transition-state theory on r2SCAN+rVV10 predicts that the reaction Ru(tmm)(CO)3 → Ru(tmm)(CO)2* + CO* (Ru(tmm)(CO)3 = tricarbonyl(trimethylenemethane)ruthenium) at a full inhibitor layer of 1,3-dimethylimidazol-2-ylidene (bound by IMe → C5H7N2* + ½ H2; 3.4 per nm²) on bare TiN(100) (1.78 nm² cell, gas at 10 Pa) (remark: not checked against measurements; an unconfirmed saddle; its electronic state is in doubt; with estimated vibrations) has an activation energy of the reaction from the adsorbed state, from the local Arrhenius slope at 250 °C of 1.01 eV, a log10 of the frequency factor for reaction of the adsorbed molecule in s⁻¹ at 250 °C of 11.3, a decadic logarithm of the rate coefficient in s⁻¹ for reaction out of the adsorbed state at 250 °C of 1.6 and a log10(r_fwd / s⁻¹) per site at 250 °C, reverse reaction neglected of -5.9.

transition-state theory on rev-vdW-DF2//r2SCAN+rVV10 predicts that the reaction O-H* + MoCl5 → O-MoCl4* + HCl at a full inhibitor layer of ethanol (bound by EtOH + OH* → C2H5O* + H2O; 4.5 per nm²), less one molecule per cell, on hydroxylated m-ZrO2(-111) slab carrying 4.5 bridging OH per nm² (at a gas pressure of 10 Pa, in a 1.33 nm² simulation cell) (remark: not checked against measurements; with estimated vibrations) has an activation energy of the reaction from the adsorbed state, from the local Arrhenius slope at 400 °C of 0.20 eV, a decadic logarithm of the rate coefficient in s⁻¹ for reaction out of the adsorbed state at 400 °C of 12.1, a log10 of the reverse rate constant in s⁻¹ at 400 °C of 8.3 and a log10 of the fraction of impinging molecules that react at 400 °C of 0.0.

transition-state theory on optB88-vdW//r2SCAN+rVV10 predicts that the reaction HfCp(NMe2)3 → C11H22HfN3* + H* (by C-H scission; HfCp(NMe2)3 = (cyclopentadienyl)tris(dimethylamido)hafnium) at a full inhibitor layer of butyl(dimethylamino)dimethylsilane (bound by SiMe2(nBu)(NMe2) → SiC8H20N* + ½ H2; 1.9 per nm²), less one molecule per cell, on Ru (0001), bare (at a gas pressure of 10 Pa, in a 1.57 nm² simulation cell) (remark: not checked against measurements; an unconfirmed saddle; the inhibitors move aside, over an unknown barrier; with estimated vibrations) has an activation energy of the reaction from the adsorbed state, from the local Arrhenius slope at 250 °C of 0.45 eV, a decadic logarithm of the rate coefficient in s⁻¹ for reaction out of the adsorbed state at 250 °C of 8.8, a log10 of the reverse rate constant in s⁻¹ at 250 °C of 5.7 and a log10 of the fraction of impinging molecules that react at 250 °C of 0.0.

transition-state theory on r2SCAN+rVV10 gives the reaction Ru(EtCp)2 → Ru(EtCp)* + EtCp* (Ru(EtCp)2 = bis(ethylcyclopentadienyl)ruthenium) at a full inhibitor layer of 1,3-diisopropylimidazol-2-ylidene (bound by IiPr → IiPr*; 1.3 per nm²), less one molecule per cell, on bare Cu(111) (1.48 nm² cell, gas at 10 Pa) (remark: not checked against measurements; with estimated vibrations) an activation energy of the reaction from the adsorbed state, from the local Arrhenius slope at 250 °C of 2.00 eV, a log10 of the frequency factor for reaction of the adsorbed molecule in s⁻¹ at 250 °C of 13.9, a decadic logarithm of the rate coefficient in s⁻¹ for reaction out of the adsorbed state at 250 °C of -5.4, a log10 of the reverse rate constant in s⁻¹ at 250 °C of -3.3 and a log10 of the fraction of impinging molecules that react at 250 °C of -13.0.

transition-state theory on HSE06-D3(BJ)//r2SCAN+rVV10 gives the reaction O-[C3H9Si]* + WF6 → O-WF5* + [C3H9Si]F at a full inhibitor layer of (dimethylamino)trimethylsilane (bound by SiMe3(NMe2) + H* → SiC3H9* + C2H7N; 2.7 per nm²) on amorphous Al2O3 with 7.2 OH per nm² (1.11 nm² cell, gas at 10 Pa) (remark: not checked against measurements; one patch of a glass that a learned potential made; the slab has a lower form; with estimated vibrations) an activation energy of the reaction from the adsorbed state, from the local Arrhenius slope at 400 °C of 1.11 eV, a decadic logarithm of the rate coefficient in s⁻¹ for reaction out of the adsorbed state at 400 °C of 2.1, a log10 of the reverse rate constant in s⁻¹ at 400 °C of -6.0 and a log10 of the fraction of impinging molecules that react at 400 °C of -11.0.

transition-state theory on rev-vdW-DF2//r2SCAN+rVV10 gives the reaction Ru(tmm)(CO)3 → Ru(tmm)(CO)2* + CO* (Ru(tmm)(CO)3 = tricarbonyl(trimethylenemethane)ruthenium) at a full inhibitor layer of aniline (bound by aniline → C6H6N* + ½ H2; 2.7 per nm²) on W (110), bare (at a gas pressure of 10 Pa, in a 1.48 nm² simulation cell) (remark: not checked against measurements; with estimated vibrations) an activation energy of the reaction from the adsorbed state, from the local Arrhenius slope at 250 °C of 0.29 eV, a decadic logarithm of the rate coefficient in s⁻¹ for reaction out of the adsorbed state at 250 °C of 7.7, a log10 of the reverse rate constant in s⁻¹ at 250 °C of 4.1 and a log10(r_fwd / s⁻¹) per site at 250 °C, reverse reaction neglected of -1.0.

transition-state theory on rev-vdW-DF2//r2SCAN+rVV10 gives the reaction N-H* + Y(MeCp)3 → N-Y(MeCp)2* + MeCpH (Y(MeCp)3 = tris(methylcyclopentadienyl)yttrium) on amorphous Si3N4 with 4.3 NH2 and 4.3 NH per 100 Å² of surface (at a gas pressure of 10 Pa, in a 1.16 nm² simulation cell) (remark: this method missed its lab check on sticking probabilities; its edge-sharing tetrahedra may be unusually reactive; one patch of a glass that a learned potential made; the reference surface relaxed to a lower form; the slab has a lower form) an activation energy of the reaction from the adsorbed state, from the local Arrhenius slope at 250 °C of 1.03 eV, a decadic logarithm of the rate coefficient in s⁻¹ for reaction out of the adsorbed state at 250 °C of 3.2, a log10 of the reverse rate constant in s⁻¹ at 250 °C of 7.8 and a log10 of the fraction of impinging molecules that react at 250 °C of -4.6.

transition-state theory on r2SCAN+rVV10 predicts that the reaction C2H5O* + H2 → EtOH + H* at a full inhibitor layer of ethanol (bound by EtOH + OH* → C2H5O* + H2O; 3.4 per nm²) on amorphous MoO3 with 4.1 OH per nm² (a model of molybdenum's native oxide) (1.46 nm² cell, gas at 10 Pa) (remark: this method missed its lab check on layers' densities and losses; one patch of a glass that a learned potential made) has an activation energy of the reaction from the adsorbed state, from the local Arrhenius slope at 250 °C of 1.52 eV, a log10 of the frequency factor for reaction of the adsorbed molecule in s⁻¹ at 250 °C of 10.9, a decadic logarithm of the rate coefficient in s⁻¹ for reaction out of the adsorbed state at 250 °C of -3.8, a log10 of the reverse rate constant in s⁻¹ at 250 °C of 12.9 and a log10 of the fraction of impinging molecules that react at 250 °C of -17.1.

transition-state theory on ωB97M-V//r2SCAN+rVV10 predicts that the reaction Ru(acac)(CO)2* + H2 → RuH(CO)2* + Hacac on amorphous SiO2 with 4.1 OH per nm², carrying the product of O-H* + Ru(acac)2(CO)2 → O-Ru(acac)(CO)2* + Hacac (at a gas pressure of 10 Pa, in a 1.45 nm² simulation cell) (remark: not checked against measurements; one patch of a glass that a learned potential made; the precursor's own reaction is doubtful; the slab has a lower form) has an activation energy of the reaction from the adsorbed state, from the local Arrhenius slope at 250 °C of 0.90 eV, a decadic logarithm of the rate coefficient in s⁻¹ for reaction out of the adsorbed state at 250 °C of 3.5, a log10 of the reverse rate constant in s⁻¹ at 250 °C of 2.8, an Arrhenius activation energy for product desorption into the gas phase at 250 °C of 1.59 eV, a log10(k_des/s⁻¹) of the gaseous product at 250 °C of 3.1 and a log10 of the fraction of impinging molecules that react at 250 °C of -5.6.

transition-state theory on r2SCAN+rVV10 gives the reaction MoO2Cl2 → MoO2Cl* + Cl* at a full inhibitor layer of butylphosphonic acid (bound by BuPO3H2 → PC4H10O3* + ½ H2; 4.8 per nm²), less one molecule per cell, on bare Pt(111) (1.67 nm² cell, gas at 10 Pa) (remark: not checked against measurements; an unconfirmed saddle; the reference layer relaxed to a lower form; with estimated vibrations) an activation energy of the reaction from the adsorbed state, from the local Arrhenius slope at 400 °C of 0.79 eV, a log10 of the frequency factor for reaction of the adsorbed molecule in s⁻¹ at 400 °C of 13.2, a decadic logarithm of the rate coefficient in s⁻¹ for reaction out of the adsorbed state at 400 °C of 7.3, a log10 of the reverse rate constant in s⁻¹ at 400 °C of 9.0 and a log10(r_fwd / s⁻¹) per site at 400 °C, reverse reaction neglected of 4.2.

transition-state theory on r2SCAN+rVV10 gives the reaction Mo(CO)5* + H2 → Mo(CO)4(H2)* + CO on amorphous HfO2 (6.7 OH/nm²) after the reaction Mo(CO)6 → Mo(CO)5* + CO (at a gas pressure of 10 Pa, in a 1.19 nm² simulation cell) (remark: not checked against measurements; one patch of a glass that a learned potential made; the ligand could probably leave far faster unaided) an activation energy of the reaction from the adsorbed state, from the local Arrhenius slope at 250 °C of 1.20 eV, a log10 of the frequency factor for reaction of the adsorbed molecule in s⁻¹ at 250 °C of 15.4, a decadic logarithm of the rate coefficient in s⁻¹ for reaction out of the adsorbed state at 250 °C of 3.9, a log10 of the reverse rate constant in s⁻¹ at 250 °C of 11.3 and a log10 of the fraction of impinging molecules that react at 250 °C of -9.5.

transition-state theory on r2SCAN+rVV10 gives the reaction RuO4 → RuO3* + O* on bare TiC(100) (1.21 nm² cell, gas at 10 Pa) (remark: this method missed its lab check on sticking probabilities; a structure isn't fully relaxed; with estimated vibrations) an activation energy of the reaction from the adsorbed state, from the local Arrhenius slope at 250 °C of 1.09 eV, a log10 of the frequency factor for reaction of the adsorbed molecule in s⁻¹ at 250 °C of 13.3, a decadic logarithm of the rate coefficient in s⁻¹ for reaction out of the adsorbed state at 250 °C of 2.8, a log10 of the reverse rate constant in s⁻¹ at 250 °C of -5.0 and a log10 of the fraction of impinging molecules that react at 250 °C of 0.0.